Task: estimate the DFT (r2SCAN) result for a Ga atom (bonded to 4 O; 3.22 Å from the defect) at interstitial H (charge -1; as a hydroxyl; nearest metals Ga at 2.4 Å, Ga at 2.5 Å, Zn at 2.8 Å, Ga at 2.9 Å and Ga at 3.1 Å) in amorphous InGaZnO4 (remark: not checked against measurements; a learned potential made the glass; metals trap two of the electrons, and in HSE06 such forms are almost never as stable as charge +1; without the cell's charged background, about 0.2 eV higher per unit of positive charge; with the core hole its sign may differ).
Answer: initial-state Ga 1s binding-energy shift (relative to its element's mean in the defect-free film) 0.50 eV and initial-state Ga 1s binding-energy shift (relative to the same atom without the defect) 0.11 eV